rev-vdW-DF2 run on bare monoclinic WO3(001), ordered monolayer of the carboxylic acid C9H18O2 (R-COOH → RCOO* + H*, R = octyl, H* on a surface anion), 3.69 molecules per nm², 2 per cell (remark: this kind of calculation missed its lab check; such tilts were far too large; protons moved, so the layer isn't quite the equation's product) finished: mean tilt of the tails from the surface normal = 48 degrees
DFT (LDA) run on wurtzite AlN with Zn on 4.17% of the cation sites and V on 2.08% of the cation sites, stress-free, one quasi-random Al45Zn2VN48 cell (remark: the same calculation in r2SCAN+rVV10 missed its lab check) finished: optical permittivity perpendicular to c = 4.75, optical permittivity along c = 5.07
a collision-limit estimate on CCSD(T)//PBE0-D3(BJ) run on gas-phase reaction Zn(acnac)2 → Zn(acnac) + acnac, acnac: 4-methylamino-3-penten-2-onato (remark: not checked against measurements) finished: log10 of an upper bound on the high-pressure rate constant in s⁻¹ (200 °C) = -26.1, log10 of an upper bound on the high-pressure rate constant in s⁻¹ (300 °C) = -17.8, log10 of an upper bound on the high-pressure rate constant in s⁻¹ (400 °C) = -12.1
LAK run on orthorhombic NiB (space group Cmcm, No. 63), r²SCAN geometry, a < c < b setting finished: ballistic conductance per area (across the (111) plane) = 0.672 ×10¹⁵ S/m²
ωB97M-V/SMD//B3LYP-D4 run on aqueous cleavage of the Si-O bond of Si(OH)2F-OSi(OH)3 (a cluster model of SiO2) by water (helped by NH4⁺), 3 additional explicit water molecules, 1 M etchant, associative mechanism (remark: this method missed its lab check) finished: Gibbs energy of the reactant complex relative to the separated reactants (25 °C) = 8.2 kJ/mol, Gibbs energy of the first transition state relative to the separated reactants (Si-O forms, 25 °C) = 42.4 kJ/mol, Gibbs energy of the first intermediate relative to the separated reactants (adduct, 25 °C) = 36.2 kJ/mol, Gibbs energy of the second transition state relative to the separated reactants (H transfer, 25 °C) = 60.5 kJ/mol, Gibbs energy of the second intermediate relative to the separated reactants (adduct, 25 °C) = 53.8 kJ/mol, Gibbs energy of the third transition state relative to the separated reactants (H transfer, 25 °C) = 60.0 kJ/mol
r2SCAN+rVV10 run on perovskite-type CaTiO3 in which gallium replaces 1 of the titanium atoms and fluorine replaces 1 of the oxygen atoms in 8 formula units, most stable configuration found, fully relaxed, P1 symmetry, pseudocubic a ≤ b ≤ c (remark: this method missed its lab check; functionals disagree on how polar it is; the cell is polar, so this may be a frozen ferroelectric's response) finished: soft-mode frequency along a = 126 cm-1, soft-mode frequency along b = 78 cm-1, soft-mode frequency along c = 78 cm-1, soft-mode share of the ionic permittivity along a = 0.26, soft-mode share of the ionic permittivity along b = 0.14, soft-mode share of the ionic permittivity along c = 0.61
TASK on r2SCAN geometries run on Ga-doped SiGe (F-43m, 3.7×10²⁰ cm⁻³, 1.56% of Ge sites substituted), ordered alloy, neutral dopants in a periodic supercell, undoped r2SCAN lattice parameters, without SOC (remark: not checked against measurements) finished: Fermi level below the valence band edge = 0.210 eV, Fermi level below the conduction band edge = 1.275 eV
DFT-r2SCAN run on β-Si3N4, pair made of a P-for-Si substitution and a P-for-Si substitution, q = -2 finished: Bader charge of Si (one atom 3.0 Å from the defect's centre) = 3.08 e, Bader charge of Si (mean over 2 atoms 3.1 Å from the defect's centre) = 3.08 e, Bader charge of Si (one atom 3.3 Å from the defect's centre) = 3.02 e, Bader charge of Si (one atom 3.5 Å from the defect's centre) = 3.08 e, Bader charge of N (mean over 2 atoms 3.5 Å from the defect's centre) = -2.31 e, Bader charge of N (one atom 3.7 Å from the defect's centre) = -2.25 e